Computed values

palladium copper phosphide (Pd2Cu2P) (Ccc2, No. 37) by r²SCAN => absorption cross section per unit volume of a small sphere in water from 400 to 700 nm 14 μm²/μm³, absorption cross section per unit volume of a small sphere in water from 700 to 1350 nm 6.9 μm²/μm³
copper platinum selenide (CuPtSe4) (P2/m, No. 10) by r²SCAN => absorption cross section per unit volume of a small sphere in water from 400 to 700 nm 17 μm²/μm³, absorption cross section per unit volume of a small sphere in water from 700 to 1350 nm 4.6 μm²/μm³